At the r2SCAN level, BaAlSn3 (#107) shows a formation enthalpy of -0.36 eV/atom.
According to r2SCAN, La2Zr2O5Se2 (#139) has an electron effective mass in the ab plane of 0.53 m_0.
At the r2SCAN+rVV10 level, HgNO3 (P21) shows an energy above the hull (EAH) of 25 meV atom⁻¹, an E_coh of 3.19 eV/atom, a density of 5.97 g/cm^3 and a spin-orbit-corrected formation energy per atom of -0.370 eV/atom.
According to r2SCAN, Ba2NiSi3 (Fmmm) has a reflectance at a wavelength of 450 nm of 38 %, a reflectance at a wavelength of 550 nm of 31 %, a reflectance at a wavelength of 633 nm of 34 % and a reflectance at a wavelength of 650 nm of 35 %.
At the r2SCAN+U level, Sr2YCu2NiO7 (#46) shows a 2p orbital population per O atom (occupied states) of 5.2 and an occupied O 2p band centre relative to the VBM of -2.57 eV.
According to HSE06, molybdenum tetrafluoride oxide (#14) has a calculated VBM–CBM gap of 5.57 eV.
At the r2SCAN level, Y2Mg3UN6 (#12) shows a formation enthalpy of -1.45 eV/atom.
According to r2SCAN, La3Ge5 (#63) has a mean imaginary dielectric constant ε₂ due to interband transitions at wavelengths of 800 to 2500 nm of 31.
According to r2SCAN+rVV10, Cs3Rb2InBr6 (C2/m) has an energy above the hull (EAH) of 48 meV atom⁻¹, an E_coh of 3.07 eV/atom and a density of 3.79 g/cm^3.
According to r2SCAN+rVV10, TeSe2 (#5) has a stiffness matrix element C46 of -11.9 GPa.
According to r2SCAN, Sc2FeZn3 (#166) has a Re(ε) at 633 nm of -5.3 and an imaginary permittivity ε″ at 633 nm of 16.
According to r2SCAN, Ba2Au3Ga4Si (P-4m2) has an unscreened Drude plasma frequency ħω_p of 4.04 eV, a smallest principal Drude plasma energy ħω_p of 2.30 eV, a ħω of the lowest plasmon of 11.49 eV, a negative of the ratio of the real to the imaginary part of the permittivity at 633 nm of 0.38, a solar absorptance α_s (opaque) of 37 % and a luminous transmittance of a 10 nm thick film of 27 %.